Computed values

formula; space group; theory; result
K2Li14Zr3O14; Immm; DFT-r2SCAN; "single-axis rms displacement u_rms (K, 0 K) 0.069 Å; single-axis rms displacement u_rms (Li, 0 K) 0.079 Å; single-axis rms displacement u_rms (Zr, 0 K) 0.033 Å; single-axis rms displacement u_rms (O, 0 K) 0.057 Å"
orthorhombic IrGe; Pnma, #62; DFT-r2SCAN; "single-axis rms displacement u_rms (Ir, 0 K) 0.031 Å; single-axis rms displacement u_rms (Ge, 0 K) 0.038 Å"
cubic PtEuSi; P213, #198; DFT-r2SCAN; "single-axis rms displacement u_rms (Eu, 0 K) 0.039 Å; single-axis rms displacement u_rms (Pt, 0 K) 0.033 Å; single-axis rms displacement u_rms (Si, 0 K) 0.050 Å"
orthorhombic WTi; Amm2, #38; DFT-r2SCAN; "single-axis rms displacement u_rms (Ti, 0 K) 0.042 Å; single-axis rms displacement u_rms (W, 0 K) 0.028 Å"
Zr6CoAs2; P-62m; DFT-r2SCAN; "single-axis rms displacement u_rms (Zr, 0 K) 0.036 Å; single-axis rms displacement u_rms (Co, 0 K) 0.044 Å; single-axis rms displacement u_rms (As, 0 K) 0.038 Å"
GaAl3As4; P-43m; DFT-r2SCAN; "single-axis rms displacement u_rms (Ga, 0 K) 0.043 Å; single-axis rms displacement u_rms (Al, 0 K) 0.051 Å; single-axis rms displacement u_rms (As, 0 K) 0.041 Å"
tetragonal Ni2ZrSi2; I4/mmm, #139; DFT-r2SCAN; "single-axis rms displacement u_rms (Zr, 0 K) 0.036 Å; single-axis rms displacement u_rms (Ni, 0 K) 0.040 Å; single-axis rms displacement u_rms (Si, 0 K) 0.045 Å"
In2AlAs3; I-4m2; r2SCAN+rVV10; "single-axis rms displacement u_rms (In, 0 K) 0.041 Å; single-axis rms displacement u_rms (Al, 0 K) 0.053 Å; single-axis rms displacement u_rms (As, 0 K) 0.042 Å"
Ca3N2; Ia-3; DFT-r2SCAN; "single-axis rms displacement u_rms (Ca, 0 K) 0.048 Å; single-axis rms displacement u_rms (N, 0 K) 0.062 Å"
Ca6MnN5; P63/mcm; DFT-r2SCAN; "single-axis rms displacement u_rms (Ca, 0 K) 0.049 Å; single-axis rms displacement u_rms (Mn, 0 K) 0.039 Å; single-axis rms displacement u_rms (N, 0 K) 0.063 Å"
monoclinic Ga4MnMgSe8; C2, #5; r2SCAN+rVV10; "single-axis rms displacement u_rms (Mg, 0 K) 0.060 Å; single-axis rms displacement u_rms (Mn, 0 K) 0.051 Å; single-axis rms displacement u_rms (Ga, 0 K) 0.045 Å; single-axis rms displacement u_rms (Se, 0 K) 0.045 Å"
BaMgMnS3; Cmcm; DFT-r2SCAN; "single-axis rms displacement u_rms (Ba, 0 K) 0.042 Å; single-axis rms displacement u_rms (Mg, 0 K) 0.064 Å; single-axis rms displacement u_rms (Mn, 0 K) 0.048 Å; single-axis rms displacement u_rms (S, 0 K) 0.055 Å"
triclinic Tb2CoS2O14Te2; P-1, #2; r2SCAN+U; "single-axis rms displacement u_rms (Tb, 0 K) 0.032 Å; single-axis rms displacement u_rms (Co, 0 K) 0.041 Å; single-axis rms displacement u_rms (Te, 0 K) 0.034 Å; single-axis rms displacement u_rms (S, 0 K) 0.042 Å; single-axis rms displacement u_rms (O, 0 K) 0.061 Å"
LaCuSeS; P21/c; DFT-r2SCAN; "single-axis rms displacement u_rms (La, 0 K) 0.037 Å; single-axis rms displacement u_rms (Cu, 0 K) 0.054 Å; single-axis rms displacement u_rms (Se, 0 K) 0.043 Å; single-axis rms displacement u_rms (S, 0 K) 0.050 Å"
rhombohedral Sn2Na3ClF6; R-3c, #167; DFT-r2SCAN; "single-axis rms displacement u_rms (Na, 0 K) 0.068 Å; single-axis rms displacement u_rms (Sn, 0 K) 0.045 Å; single-axis rms displacement u_rms (Cl, 0 K) 0.076 Å; single-axis rms displacement u_rms (F, 0 K) 0.070 Å"
tetragonal GaMn2Ge; I4mm, #107; DFT-r2SCAN; "single-axis rms displacement u_rms (Mn, 0 K) 0.044 Å; single-axis rms displacement u_rms (Ga, 0 K) 0.044 Å; single-axis rms displacement u_rms (Ge, 0 K) 0.043 Å"